C$_{24}$H$_{46}$Cl$_2$P$_2$Pt (space group P$\bar{1}$)
functional: r²SCAN+rVV10
m$_e$* (DOS): 13 m0
electron effective density of states (Nc) at 300 K: 1.2e+21 cm⁻³
energy offset of the second conduction band from the first: 0.98 eV
hole density-of-states effective mass: 22 m0
effective valence band density of states (300 K): 2.7e+21 cm⁻³
energy separation between the two highest valence bands: 0.31 eV

KPdCl$_2$F (space group P4/mmm)
functional: r2SCAN meta-GGA
m$_e$* (DOS): 2.1 m0
electron effective density of states (Nc) at 300 K: 7.9e+19 cm⁻³
separation between the lowest conduction band and the next one of the same spin: 1.42 eV
hole effective mass: 0.46 m0
hole density-of-states effective mass: 2.9 m0
effective valence band density of states (300 K): 1.2e+20 cm⁻³

Np$_2$ZrS$_6$ (space group C2/m)
functional: r²SCAN+rVV10
m$_e$* (DOS): 12 m0
electron effective density of states (Nc) at 300 K: 1e+21 cm⁻³
separation between the lowest conduction band and the next one of the same spin: 0.00 eV
hole effective mass: 3.1 m0
hole density-of-states effective mass: 4.1 m0
effective valence band density of states (300 K): 2.1e+20 cm⁻³

KBiTeO$_6$ (space group P312)
functional: r2SCAN meta-GGA
m$_e$* (DOS): 0.64 m0
electron effective density of states (Nc) at 300 K: 1.3e+19 cm⁻³
energy offset of the second conduction band from the first: 2.91 eV
hole effective mass: 11 m0
hole density-of-states effective mass: 15 m0
effective valence band density of states (300 K): 1.4e+21 cm⁻³

Li2BeBr4 (space group I-42m)
functional: r²SCAN+rVV10
m$_e$* (DOS): 0.39 m0
electron effective density of states (Nc) at 300 K: 6e+18 cm⁻³
energy offset of the second conduction band from the first: 0.53 eV
hole effective mass: 1.6 m0
hole density-of-states effective mass: 1.5 m0
effective valence band density of states (300 K): 4.5e+19 cm⁻³

Cs$_2$IrBr$_2$F$_4$ (space group I4/mmm)
functional: r²SCAN+rVV10
m$_e$* (DOS): 10 m0
electron effective density of states (Nc) at 300 K: 8.3e+20 cm⁻³
separation between the lowest conduction band and the next one of the same spin: 1.64 eV
energy separation to the opposite-spin conduction band minimum: 1.30 eV
hole effective mass: 2.7 m0
hole density-of-states effective mass: 2.8 m0

BaCa3F8 (space group Pm-3m)
functional: r2SCAN meta-GGA
m$_e$* (DOS): 0.60 m0
electron effective density of states (Nc) at 300 K: 1.2e+19 cm⁻³
energy offset of the second conduction band from the first: 0.40 eV
hole effective mass: 2.6 m0
hole density-of-states effective mass: 5.4 m0
effective valence band density of states (300 K): 3.1e+20 cm⁻³

NH$_4$PbI$_3$ (space group Pnma)
functional: r²SCAN+rVV10
m$_e$* (DOS): 1.3 m0
electron effective density of states (Nc) at 300 K: 3.9e+19 cm⁻³
energy offset of the second conduction band from the first: 0.00 eV
hole effective mass: 1.3 m0
hole density-of-states effective mass: 2.1 m0
effective valence band density of states (300 K): 7.8e+19 cm⁻³

CsInSnBr$_6$ (space group P312)
functional: r²SCAN+rVV10
m$_e$* (DOS): 1.1 m0
electron effective density of states (Nc) at 300 K: 2.8e+19 cm⁻³
energy offset of the second conduction band from the first: 1.25 eV
hole effective mass: 22 m0
hole density-of-states effective mass: 20 m0
effective valence band density of states (300 K): 2.2e+21 cm⁻³

Li$_2$ZrBr$_6$ (space group P$\bar{3}$1m)
functional: r²SCAN+rVV10
m$_e$* (DOS): 10 m0
electron effective density of states (Nc) at 300 K: 8.4e+20 cm⁻³
energy offset of the second conduction band from the first: 0.03 eV
hole effective mass: 1.3 m0
hole density-of-states effective mass: 2.5 m0
effective valence band density of states (300 K): 1e+20 cm⁻³

CsBeUS$_4$ (space group P2$_1$/m)
functional: r²SCAN+rVV10
m$_e$* (DOS): 5.0 m0
electron effective density of states (Nc) at 300 K: 2.8e+20 cm⁻³
separation between the lowest conduction band and the next one of the same spin: 0.27 eV
hole effective mass: 0.61 m0
hole density-of-states effective mass: 1.4 m0
effective valence band density of states (300 K): 4e+19 cm⁻³

CaIn$_2$O$_4$ (space group Fd$\bar{3}$m)
functional: r2SCAN meta-GGA
m$_e$* (DOS): 0.32 m0
electron effective density of states (Nc) at 300 K: 4.5e+18 cm⁻³
energy offset of the second conduction band from the first: 3.43 eV
hole effective mass: 3.3 m0
hole density-of-states effective mass: 9.4 m0
effective valence band density of states (300 K): 7.3e+20 cm⁻³

KCdCrF$_6$ (space group P$\bar{3}$1c)
functional: r²SCAN+U
m$_e$* (DOS): 1.2 m0
electron effective density of states (Nc) at 300 K: 3.4e+19 cm⁻³
separation between the lowest conduction band and the next one of the same spin: 0.15 eV
energy separation to the opposite-spin conduction band minimum: 0.01 eV
hole density-of-states effective mass: 30 m0
effective valence band density of states (300 K): 4.2e+21 cm⁻³

Rb$_3$HfS$_3$ (space group C2/m)
functional: r²SCAN+rVV10
m$_e$* (DOS): 1.2 m0
electron effective density of states (Nc) at 300 K: 3.3e+19 cm⁻³
energy offset of the second conduction band from the first: 0.22 eV
hole effective mass: 1.1 m0
hole density-of-states effective mass: 2.9 m0
effective valence band density of states (300 K): 1.2e+20 cm⁻³

Be(IO$_3$)$_2$ (space group C2/c)
functional: r²SCAN+rVV10
m$_e$* (DOS): 3.9 m0
electron effective density of states (Nc) at 300 K: 2e+20 cm⁻³
energy offset of the second conduction band from the first: 0.00 eV
hole effective mass: 3.0 m0
hole density-of-states effective mass: 4.3 m0
effective valence band density of states (300 K): 2.3e+20 cm⁻³

K$_3$CaMg$_2$H$_9$ (space group P$\bar{3}$m1)
functional: r2SCAN meta-GGA
m$_e$* (DOS): 1.2 m0
electron effective density of states (Nc) at 300 K: 3.5e+19 cm⁻³
energy offset of the second conduction band from the first: 0.92 eV
hole effective mass: 2.9 m0
hole density-of-states effective mass: 11 m0
effective valence band density of states (300 K): 9.2e+20 cm⁻³